the reaction Al(N(CH3)2)2F* → Al(N(CH3)2)2* + F* on Al-terminated D023-ZrAl3(110) by rev-vdW-DF2 (remark: this method puts whole depositions too far uphill) => reaction energy for separately adsorbed reactants and products 0.32 eV
dried amorphous SiO2, with strained, exposed Si and 1.4 free OH per nm², C atom (bonded to H, 2 C and Hf; one of 10 alike) of intact adsorbed HfCp2Cl2, coverage 0.69 per nm² by r2SCAN ΔSCF on r2SCAN+rVV10 geometries (remark: not checked against measurements; one small patch, and a learned potential made the glass; the surface is metastable, as it has a lower form) => core-level C 1s binding-energy shift (relative to C bonded to H, 2 C and Hf in gaseous HfCp2Cl2) 0.57 eV, initial-state part of the C 1s shift (relative to C bonded to H, 2 C and Hf in gaseous HfCp2Cl2) 1.21 eV, final-state (screening) part of the C 1s shift (relative to C bonded to H, 2 C and Hf in gaseous HfCp2Cl2) -0.64 eV
wurtzite zinc(II) oxide (P63mc), Mo substituting for Zn (Mo_Zn), charge +3, spin 1/2, about Cs symmetry, nucleus: O with 4 Zn at 1.94 to 1.98 Å, 4.02 Å from the atom with the most spin, mean of 2 alike by DD-PBE0 on HSE06 geometries => a_iso(¹⁷O) -2.35 MHz, electron–nuclear dipolar coupling constant T for ¹⁷O (A∥ = A_iso + 2T) -0.53 MHz, local spin population from Voronoi analysis 0.002 electrons
vitreous Zr2Al2O7, one N2 molecule, at one cell's bottleneck, in a ring of 3 Al, 2 Zr and 5 O atoms, centred 0.52 Å from the nearest atom of the undisturbed glass, closest contact N to O 2.16 Å by rev-vdW-DF2 on r2SCAN+rVV10 geometries (remark: not checked against measurements; a learned potential made the glass; bonds of the glass change; for the intact gas, which may also react with the glass) => permeation activation energy E_P (maximum along the most favorable pathway through the glass, measured from the free gas) 4.36 eV, percolation barrier for diffusion through the glass, measured from the deepest site 3.32 eV
free-standing 2H-MoTe2 monolayer with an adsorbed Ti atom by DFT-HSE06 (remark: the same atoms are lower as another defect; a charge is only barely stable; such values missed their lab check) => double donor level (2+/+) above E_v 0.11 eV, double donor level (2+/+) below E_c 1.46 eV, absolute (+2/+1) transition level (vacuum level = 0) -5.11 eV
gas-phase metathesis of PtF6 with SiH3N(CH3)2 to form Pt(N(CH3)2)F5 and SiH3F by r2SCAN-D4 on a saddle from the learned potential OrbMol-v2 (remark: not checked against measurements; DFT didn't confirm this saddle; strong spin-orbit coupling is left out) => relative electronic energy of the TS of elementary step 1 of 2, triplet path, referenced to infinitely separated reactants -155.0 kJ/mol
3C-silicon carbide (F-43m), Ni substituting for Si (Ni_Si), charge +2 by r2SCAN + T-matrix (remark: not checked against measurements; the defect's scattering is probably a little low; a charged defect's resonance can depend on the cell's size) => lowest phonon resonance frequency (sharp or broad resonance) in the scattering phase shifts 6.4 THz
aqueous oxidation of the Si(OH)-Si back bond at a corner site of an H-capped Si10 cluster modelling silicon (111), by ClO⁻, 3 further explicit waters, etchant at 1 mol/L, one-step oxidation by PBE0-D3(BJ)/SMD//B3LYP-D4 (remark: this method missed its lab check; the change with temperature is unreliable; only the oxidant's O transfer was searched, and its Cl transfer may be much faster) => log₁₀(k_TST/s⁻¹) per bond (80 °C, [etchant] = 1 M) 4.8
amorphous gallium-zinc oxide (1:5 Ga:Zn), Zn atom (bonded to 4 O; to 5 O without the defect; 3.95 Å from the defect) at an O vacancy holding two H (charge +2; as one H on metal and a hydroxyl; the missing O was bonded to 2 Ga and 1 Zn; nearest metals Ga at 1.7 Å, Zn at 2.0 Å, Ga at 2.9 Å, Zn at 3.0 Å and Ga at 3.3 Å) by DFT-r2SCAN (remark: such values missed their lab check; a learned potential made the glass) => ⁶⁷Zn quadrupole coupling C_Q (eQV_zz/h) -23.3 MHz, asymmetry η_Q of the quadrupole coupling tensor 0.81
amorphous indium-zinc oxide (5:1 In:Zn), O atom (bonded to 3 In; 3.49 Å from the defect) at an O vacancy (charge +2; the missing O was bonded to 3 In; nearest metals In at 1.9 Å, In at 2.1 Å, In at 3.0 Å, In at 3.6 Å and In at 3.7 Å) by HSE06 on r2SCAN geometries (remark: such values missed their lab check; a learned potential made the glass; includes a lasting rearrangement of the glass) => oxygen-17 quadrupolar coupling C_Q 6.31 MHz
H-covered Si(001)-2×1, strained by −3.0% in its plane, neutral Bi atom on Si's site, 2.22 nm² cell by r2SCAN+rVV10 (remark: the dopant has lost some of that site's bonds) => mean length of the Bi atom's bonds to the host (in the top atomic layer) 2.66 Å
amorphous indium-gallium oxide (1:1 In:Ga), O atom (bonded to 2 In and 1 Ga; 3.38 Å from the defect) at an O vacancy with one H 2.5 Å away (charge -1; as H on metal; the missing O was bonded to 3 In; the metals nearest to the vacant site are In at 1.6 Å, In at 1.9 Å, In at 2.2 Å, Ga at 3.2 Å and In at 3.5 Å) by DFT-r2SCAN (remark: such values missed their lab check; a learned potential made the glass; metals trap two of the electrons, and in HSE06 such forms are almost never as stable as charge +1) => oxygen-17 quadrupolar coupling C_Q 3.47 MHz, asymmetry η_Q of the quadrupole coupling tensor 0.45
outward diffusion of B at the ferromagnetic Ni(100) surface, 1.8 B atoms/nm², from its most stable site up to 2.15 Å deep to that on the surface by rev-vdW-DF2 (remark: not checked against measurements; a host atom moved far off its site) => overall energy barrier without zero-point correction 0.53 eV, barrier zero-point correction ΔZPE -0.02 eV, pre-exp. factor (300 °C) 7.7e+12 s⁻¹
amorphous-phase Ga2O3, Ga atom (bonded to 5 O; 3.52 Å from the defect) at an O vacancy with one H 3.0 Å away (charge -1; as H on metal; the missing O was bonded to 3 Ga; the metals nearest to the vacant site are Ga at 1.0 Å, Ga at 1.8 Å, Ga at 2.5 Å, Ga at 3.0 Å and Ga at 3.2 Å) by HSE06 on r2SCAN geometries (remark: such values missed their lab check; a learned potential made the glass; metals trap two of the electrons; includes a lasting rearrangement of the glass) => C_Q(⁷¹Ga) -23.1 MHz
Si (Fd-3m), N on Si's site at the intrinsic stacking fault on (111), charge 0, with its carrier, as in a heavily doped crystal by DFT-r2SCAN => μ(N) at the nearest site to the fault plane 0.05 μ_B, m_N away from the fault (bulk-like site) 0.06 μ_B
amorphous indium gallium zinc oxide with an atomic ratio of In:Ga:Zn = 3:1:2, In atom (bonded to 6 O; 3.60 Å from the defect) at interstitial H (charge -1; as H on metal; nearest metals Zn at 1.7 Å, In at 1.8 Å, In at 2.8 Å, In at 2.8 Å and Ga at 3.4 Å) by DFT-r2SCAN (remark: not checked against measurements; a learned potential made the glass; usually not the lowest form at this charge; without the cell's charged background, about 0.2 eV higher per unit of positive charge; with the core hole its sign may differ) => In 1s XPS binding energy shift (initial-state approximation) referenced to the mean of all In sites in the defect-free film -0.41 eV, initial-state contribution to the In 1s binding energy shift, referenced to the same atom with no defect present 0.02 eV